We ran HSE06 on the (10-10) face of barium cuprate (BaCuO2) [P3121] (d_slab = 6.5 Å) (remark: doubtful: it includes the strain energy of another functional's geometry) and found that its surface energy per unit area is 0.41 J/m^2.

We ran PBEsol on FeCuPt3Pd4 intermetallic [Fmm2] and found that its DOS within ~0.4 eV of EF is 0.958 states/eV per atom, its spin polarization ratio near the Fermi energy is -10.96 %, its maximum site-projected spin moment is 3.199 Bohr magnetons and its excess enthalpy over a mechanical mixture of I4/mmm FePt4Pd4 and I4/mmm FeCu4Pd4 is -17.12 meV/atom.

We ran r2SCAN+rVV10 on the point defect Cu_Mn in V6MnIn intermetallic [Pm-3] (site fraction 1/4) and found that its DOS within ~0.4 eV of EF is 1.000 states/eV per atom.

When the point defect V_Ba[0] in ordered Ba0.5Ca0.5ZnSn [P-3m1] (periodic cell with 24 atoms) is calculated with HSE12s (remark: doubtful), the DOS within ~0.4 eV of EF is 0.352 states/eV per atom.

When P substituting for S (4-fold site) in Pd3S8 [R-3] (1 in 24) is calculated with LDA, the DOS within ~0.4 eV of EF is 0.482 states/eV per atom.

When ZnGa2Se3Te [C2] is calculated with r2SCAN, the electron band mass is 0.17 m_0.

When the (001) surface of SrCa3Rh [P-1] (21.1 Å film) is calculated with r2SCAN, the DOS within ~0.2 eV of EF is 0.641 states/eV per atom.

We ran r2SCAN on Te substituting for Se (site 3 of 3) in Cu2ZnSiSe4 [Pmn21] (1 in 16) and found that its a-axis length is 7.792 Å, its cell length b is 6.803 Å, its c-axis lattice parameter is 6.477 Å, its average bond length at the dopant site (4 nearest neighbors) is 2.550 Å and its relative change in volume per atom is 1.563 %.